First-principles data

ScAl3(100) contact on tetragonal GeO2(100) | r²SCAN+rVV10 with HSE06 band edges (remark: this method failed a lab check: a barrier's change between two metals on one substrate) | electron barrier -0.24 eV | hole barrier 3.99 eV